hydroxylated α-Al$_{2}$O$_{3}$(0001) (15.3 bridging OH/nm²), ordered monolayer of the silanetriol C12H28O3Si (O-H* + R-Si(OH)3 → O-Si(OH)2R* + H2O, R = dodecyl), 2-molecule cell, 3.41 molecules/nm²; BEEF-vdW on rev-vdW-DF2 geometries (remark: this kind of calculation missed its lab check; such changes were mostly too negative; the silanes aren't cross-linked); coating-induced vacuum level shift without band bending 1.33 eV
the gas-phase dissociative electron attachment e⁻ + Hf(NH2)(NMe2) → Hf(NMe2) + NH2⁻; r²SCAN-D4//ωB97X-D3(BJ) (remark: not checked against measurements); 0 K thermochemical threshold energy 3.64 eV
slab model of the tetragonal ZrO$_{2}$ (112) surface (P42/nmc, free-standing, 8 cation layers), Miller indices based on a 3.6 × 3.6 × 5.2 Å unit cell, each surface carrying 1 extra O in peroxide form per 37 Å² cell; PBEsol on r²SCAN+rVV10 geometries (remark: not checked against measurements); E$_{surf}$ (mean of both faces, relative to the crystal and free O2 at 0 K) 1.3 J/m²; ΔE vs. bulk m-phase (P21/c) and free O$_{2}$ at 0 K 466.5 meV per cation; energy of the parent bulk crystal relative to the bulk monoclinic (P21/c) phase 78.7 meV per cation; reaction energy per O added to the bare film as a peroxide from O$_{2}$ (negative if favourable) -0.568 eV; magnitude of the vacuum-level step across the film 0.00 eV
SiH3SiH2 adsorbed on Mo(110) precovered with 2.7 N(CH3)2 per nm², 1.12 nm² cell; optB88-vdW//rev-vdW-DF2 (remark: the same calculation in rev-vdW-DF2 missed its lab check on clean surfaces; the layer rearranges into a higher form than its reference, and a lower one may exist; an adsorbate has partly split; an adsorbed state may be short-lived); formation energy (reference species: SiH$_{4}$(g), H$_{2}$(g)) -2.63 eV; ΔE$_{ads}$ relative to the clean surface (positive = weaker adsorption) -0.53 eV
added hydrogen atom in amorphous Ti$_{35}$Si$_{22}$N$_{43}$, most stable position in a single cell, titanium neighbors at 1.82, 1.90 and 2.07 Å; r²SCAN (remark: a learned potential made the glass); vibration frequency of the softest of the three hydrogen modes in a static host 773 cm-1; median of the three hydrogen vibration frequencies in the frozen-host approximation 1112 cm-1; ω$_{max}$ of the three H vibrational modes in the frozen-host approximation 1584 cm-1
the reactant complex of the gas-phase ligand exchange WH2Cp2 + Al(CH3)3 → WH2(CH3)Cp + Al(CH3)2Cp, singlet; r²SCAN-D4//ωB97X-D3(BJ) (remark: not checked against measurements); enthalpy change from the free reactants at 298 K -62.4 kJ/mol
Ti-doped polar orthorhombic Hf$_{0.5}$Zr$_{0.5}$O$_{2}$ (Pca2₁) with Ti on 6.25% of cation sites, zero external stress, single Hf$_{15}$Zr$_{15}$Ti$_{2}$O$_{64}$ SQS cell, concerted ferroelectric switching via tetragonal geometry; r²SCAN+rVV10; volume per cation at the transition state 33.45 Å3; calculated bandgap energy (at the transition state) 3.6 eV
dinickel silicide (Pnma), H in an interstitial position, minimum-energy configuration, H uptake from H$_{2}$ gas; r²SCAN+rVV10 on rescaled r²SCAN geometries (remark: not checked against measurements); solution energy without ZPE correction 0.95 eV; heat of solution with the ZPE correction calculated in r2SCAN 0.96 eV